Calculated properties

When MoO2 in P-3m1 is calculated with SevenNet-0 (machine-learned potential) (remark: doubtful: it includes the strain energy of another functional's geometry), the energy relative to the Fd-3m structure is -28.03 meV/atom.